formula & symmetry & system & method & remark & result \\
\hline
monoclinic Cu$_{7}$Li$_{3}$ & C2/m & - & PET-MAD-S 1.6 (machine-learned potential) & - & formation energy -0.02 eV/atom \\
orthorhombic HgInO & Cmme & - & GGA-PBEsol & - & density of states within about 0.2 eV of the Fermi level 0.344 states/eV per atom \\
trigonal Ti$_{3}$HfSi$_{2}$C$_{6}$ & P3m1 & +1.6% uniaxial strain parallel to [11$\bar{2}$0] & WC & - & calculated band gap 0.75 eV \\
orthorhombic LaSeO & Cmce & in the LaSO lattice & HSE & - & calculated band gap 1.40 eV \\
monoclinic AlNiLa & C2/m & strained +2.25% in shear between [010] and [100] & SevenNet-l3i5 (machine-learned potential) & - & energy relative to the unstrained cell 1.162 meV/atom; shear stress 0.785 GPa \\
orthorhombic Rh$_{2}$Ta & Immm & - & GGA-PBEsol & - & density of states within about 0.2 eV of the Fermi level 1.056 states/eV per atom; mean Fermi velocity 3.202 10⁵ m/s \\
tetragonal PtRh$_{5}$Fe$_{2}$ & I4/mmm & - & GGA-PBEsol & - & density of states within about 0.2 eV of the Fermi level 0.982 states/eV per atom; spin polarisation near the Fermi level 24.89 %; largest spin moment on one atom 2.999 μB; magnetocrystalline anisotropy (positive for an easy axis) -0.087 meV/atom; magnetocrystalline anisotropy per volume (positive for an easy axis) -1.048 MJ/m³; orbital moment of the most magnetic element 0.060 μB \\
orthorhombic WMoNb$_{2}$S$_{8}$ & Pmm2 & - & DFT-LDA & doubtful: it includes the strain energy of another functional's geometry & formation energy -1.14 eV/atom \\